{"compound": "amorphous GeSe2", "system": "reaction Se-Se + HCl → Se-Cl + H-Se of one molecule with one Se-Se bond, mean over 3 typical bonds", "method": "rev-vdW-DF2 on r2SCAN+rVV10 geometries", "remark": "barely checked against measurements; a learned potential made the glass; probably about 0.2 eV too low, to judge by coupled cluster on molecules; many such bonds gave no path; at some sites the attacked bond doesn't fully break; at some sites the gap nearly closes, so one determinant may be unreliable", "TS energy (relative to the isolated molecule and bare glass) [eV]": 1.19, "ΔE‡ relative to the molecule's lowest minimum beside the bond [eV]": 1.59}